Within HSE06 with spin-orbit coupling where it matters, at 300 K, AlBe2CuTe3Se in P1 (carriers: holes) is found to have a HSE06 density-of-states hole mass m_dh of 0.45 m_0.
Be3ZnSe4 in Amm2 was studied in HSE06 with spin-orbit coupling where it matters, at 300 K, where its HSE06 density-of-states hole mass m_dh equals 0.56 m_0.
Within HSE06 with spin-orbit coupling where it matters, at 300 K, ZnMg23Sb4As4N8 in Amm2 (carriers: holes) is found to have a HSE06 density-of-states hole mass m_dh of 0.51 m_0.